| compound | space group | theory | result |
|---|---|---|---|
| Na<sub>2</sub>CdO<sub>2</sub> | Cc | HSE06 | calculated direct gap E<sub>g</sub>^dir 2.16 eV |
| TlCuThSe<sub>3</sub> | Cmcm | HSE06 | calculated direct gap E<sub>g</sub>^dir 2.62 eV; crystallographic density D<sub>x</sub> 7.26 g/cm^3; energy above the lowest-energy combination of other phases -48 meV/atom |
| K<sub>5</sub>AuAs<sub>2</sub> | P6<sub>3</sub>/mmc | HSE06 | calculated direct gap E<sub>g</sub>^dir 1.10 eV; calculated E<sub>g</sub> (with SOC) 1.00 eV |
| LiMgAlAs<sub>2</sub> | P-4m2 | HSE06 | calculated direct gap E<sub>g</sub>^dir 1.50 eV |